DFT results

At the Slack's formula on r2SCAN's elastic constants level, BeGa₂GeN₄ in P4̄2m shows a lattice thermal conductivity at 300 K from the Slack model of 37.5 W/(m·K).